DFT results

Within r2SCAN+D3(BJ)-ATM, the (100) surface plane of ScPdCu intermetallic (No. 63) (thickness t = 8.5 Å) is found to have a surface energy of 1.76 J m-2.

Within MACE-MPA-0 (machine-learned potential), a neutral Na-on-Ag antisite in Na$_2$AgAsS$_4$ (No. 82) (32-atom supercell, elemental reference states) is found to have a formation energy E$_f$ of -1.74 eV.

The (100) surface plane of MoCo$_3$ intermetallic (No. 59) (thickness t = 4.0 Å) was studied in DFT (PBEsol), where its WF equals 5.03 eV.

A neutral Cu interstitial defect in zirconium vanadium oxide (ZrVO$_4$) (No. 13) (supercell size: 24 atoms) was studied in HSE06 hybrid DFT (remark: doubtful), where its calculated largest eigenvalue gap in the neighborhood of the Fermi level equals 1.500 eV.

Within r2SCAN meta-GGA, cesium thallium niobium telluride (CsTl$_2$NbTe$_4$) (No. 121) is found to have an average volume per atom of 40.7 Å3/atom.

Within HSE06 hybrid DFT, the (100) surface plane of Ti$_6$MoCu intermetallic (No. 139) (thickness t = 10.7 Å) is found to have a WF of 4.07 eV.

Within DFT (PBEsol), a substitutional Bi impurity at the Mo site in hafnium molybdenum oxide (HfMoO$_4$) (No. 141) (1-in-4 replacement) is found to have a net μ$_{spin}$ per cell of 5 μB and a largest local magnetic moment (spin contribution) of 1.182 μB.

A neutral La-on-Y antisite (site 1 of 2) in lanthanum yttrium scandium telluride (La$_2$Y$_3$ScTe$_6$) (No. 2) (36-atom supercell, elemental reference states) was studied in DFT (PBEsol), where its formation energy E$_f$ equals -0.49 eV.

NaSO$_2$Br (No. 11) was studied in r2SCAN meta-GGA (remark: doubtful: it relaxed to a cell whose proportions differ from the given one's by over 8%), where its harmonic average of the effective mass of holes over crystal directions equals 2.355 m₀, its polycrystalline shear modulus in the Voigt-Reuss-Hill approximation equals 3.92 GPa, its Hill-averaged Young's modulus equals 10.72 GPa, its ν (Hill average) equals 0.366 and its longitudinal acoustic velocity (polycrystalline average) equals 2.666 km s⁻¹.

Within HSE06 hybrid DFT, a neutral S-on-Te antisite in Zn$_3$S$_2$Te (No. 44) (supercell size: 30 atoms) is found to have a calculated largest eigenvalue gap in the neighborhood of the Fermi level of 2.237 eV and a calculated electronic gap between occupied and empty levels of 2.237 eV.

Within HSE06 hybrid DFT, the (10$\bar{1}$0) surface plane of titanium silicide (Ti$_5$Si) (No. 155) (thickness t = 8.6 Å) is found to have a WF of 3.28 eV.

Within r2SCAN+rVV10, the (110) surface of VNi2Zn (P4/mmm) (9.0 Å film) is found to have a surface energy of 2.70 J m-2.